| Formula | Case | Theory | Remark | Result |
|---|---|---|---|---|
| H interstitial in amorphous In-Ga-Zn-O (In:Ga:Zn = 1:3:2) | mean over samples | HISS + transition-state theory with r²SCAN prefactors | a learned potential made the glass; the activation energy is too high, to judge by measurements | effective activation energy of defect diffusion, charge state +1, 100 to 400 °C 1.37 eV |
| Si vacancy near the interface of SiO2 on 4H-SiC(11-20) | 2.2 Å into the 4H-SiC from interface 2, at a site bonded to 4 C | r²SCAN | one site in one model; shallow levels aren't counted; the defect moves or rebonds away from this site; includes a wider rearrangement of the stack | stable charge state q at EF = EV (4H-SiC) 2 e; stable charge state at the CBM of 4H-SiC -1 e |
| baddeleyite-type hafnium oxide | Ca replacing Hf, charge -2, no free-carrier scattering, 1e20 defects/cm³, averaged over directions | PBEsol (partly with r²SCAN force constants) + T-matrix and Boltzmann transport | the same calculation in r2SCAN missed its lab check on dopants that give free carriers; the host's anharmonic force constants fit less well than usual | phonon thermal conductivity at room temperature with the defect's mass mismatch but unchanged force constants 12.4 W/m·K |
| interstitial H at the coincidence interface of CoAl(110) with Si-terminated 3C-SiC(111) | most stable interstitial site, one solute atom per 0.90 nm², matched at 8:11 surface cells, rotated by 12.4°, SiC strained by 3.1% and -3.3% | r²SCAN | not checked against measurements; an idealized interface, with no sites tried inside the SiC; the host has moments that may be an artifact; may not be fully relaxed; the interface was relaxed in a higher electronic state | interstitial segregation energy with respect to bulk CoAl (negative if segregation is exothermic) -1.05 eV |